crystal & symmetry & system & experiment & method & remark & workfunction [eV] \\
\hline
YTi$_2$Co$_2$(100) surface & I4/mmm, tetragonal & film 16.4 angstroms in thickness & - & BEEF-vdW & - & 3.88 \\
PtSi(100) surface & I4/mcm, tetragonal & film 8.2 angstroms in thickness & PtSi (Pnma): work function 5.4 eV (300 K) & DFT (r2SCAN) & - & 4.62 \\
Y4AgAl3 & - & (110) film, about 10 Å thick, with Ga for the outermost Al & - & DFT (r2SCAN) & - & 3.28 \\
SrMgAl$_4$(10$\bar{1}$0) surface & P6/mmm, hexagonal & film 8.0 angstroms in thickness & - & r²SCAN+SOC & - & 4.43 \\
SrPd5Bi2 & - & (001) film, about 12 Å thick (on the ordered crystal's own axes), with Pb for the outermost Bi & - & hybrid DFT (HSE06) & - & 4.08 \\
MnCo8 & I4/mmm & (001) surface, 3.5 Å film & - & hybrid DFT (HSE06) & doubtful: the cells may be in different spin or electronic states, so their differences needn't come from the stated change & 4.02 \\
AuCu$_2$In$_4$ & - & (100) thin film, thickness: approx. 11 Å, indexing: ordered cell, substitution: Ag for outermost In & - & hybrid DFT (HSE06) & - & 3.98 \\
SrAg2GaS4 & - & (100) film, about 10 Å thick (on the ordered crystal's own axes), with Te for the outermost S & - & DFT (PBEsol) & - & 5.63 \\
Ag$_8$Al(001) surface & I4/mmm, tetragonal & film 4.1 angstroms in thickness & - & hybrid DFT (HSE06) & doubtful & 4.23 \\
Zr$_2$ZnAl(010) surface & Amm2, orthorhombic & film 5.0 angstroms in thickness & - & r²SCAN+rVV10+SOC & - & 3.36 \\
Nb2CSe2 & - & P substituting for C in a sheet, 1 in 9 & - & DFT (r2SCAN) & - & 5.15 \\
CoNiAs(010) surface & Pnma, orthorhombic & film 5.2 angstroms in thickness & - & DFT (PBEsol) & - & 4.71 \\
Mg$_4$NiAu$_2$(10$\bar{1}$0) surface & R$\bar{3}$m, rhombohedral & film 6.4 angstroms in thickness & - & rMS-RPBEl & - & 3.50 \\
ZrRhAs(10$\bar{1}$0) surface & P$\bar{6}$2m, hexagonal & film 22.9 angstroms in thickness & - & DFT (PBEsol) & doubtful: the cell's symmetry or starting geometry may have kept it from a lower structure & 3.61 \\
HfTi$_2$Se(110) surface & Cmcm, orthorhombic & film 9.9 angstroms in thickness & - & HISS & - & 3.19 \\
Sr$_2$AlO$_4$(001) surface & I4/mmm, tetragonal & film 18.7 angstroms in thickness & - & DFT (PBEsol) & - & 4.24 \\
Fe$_3$Si$_4$(010) surface & C2/m, monoclinic & film 7.2 angstroms in thickness & - & DFT (PBEsol) & - & 4.78 \\
Rh$_2$In$_3$ & - & (0001) thin film, thickness of about 11 Å, with substitution of the outermost In by Cd & - & SCAN+rVV10 & - & 4.03 \\
Ni2B & Fm-3m & (110) surface, 8.5 Å film & - & DFT (PBEsol) & - & 5.07 \\
Ti2InN & - & (11-20) film, about 9 Å thick (on the ordered crystal's own axes) & - & DFT (PBEsol) & - & 3.68 \\
CoNi$_2$ & - & (001) thin film, thickness of about 10 Å, with substitution of the outermost Ni by Si & - & hybrid DFT (HSE06) & doubtful & 4.17 \\
Co$_3$Cu & - & (11$\bar{2}$0) thin film, thickness ≈ 7 Å, indexed as {110} in the underlying cubic cell & - & DFT (PBEsol) & - & 4.46 \\
Mg2Zn2Al & - & (100) film, about 13 Å thick (on the ordered crystal's own axes), with Pb for the outermost Mg & - & DFT (r2SCAN) & - & 4.02 \\
TaFe(110) surface & Pm$\bar{3}$m, cubic & film 8.6 angstroms in thickness & - & DFT (LDA) & - & 4.66 \\
Hf2TiS5Se & - & Sb substituting for Hf (next to 6 S) in a sheet, 16.7% Sb & - & TASK & doubtful & 5.91 \\
Nb$_3$W$_2$Mo(110) surface & P4mm, tetragonal & film 9.0 angstroms in thickness & - & hybrid DFT (HSE06) & - & 4.59 \\
Pd4Te & P-421c & (110) surface, 11.4 Å film & - & HISS & - & 4.93 \\
PdNiCu$_4$ & - & (110) thin film, thickness of about 9 Å, with substitution of the outermost Cu by Au & - & DFT (PBEsol) & - & 5.31 \\
HfPt$_2$Cu & - & (100) thin film, thickness ≈ 8 Å, indexed as {110} in the underlying tetragonal cell & - & DFT (LDA) & - & 4.93 \\
TaS2 & - & N substituting for S in a sheet, 4.17% N & - & DFT (PBEsol) & - & 5.16 \\
Y$_2$Ni$_6$B(111) surface & Fm$\bar{3}$m, cubic & film 8.9 angstroms in thickness & - & r²SCAN+rVV10 & - & 3.71 \\
CoNiTe$_4$(010) surface & C2/m, monoclinic & film 7.7 angstroms in thickness & - & DFT (PBEsol) & - & 4.71 \\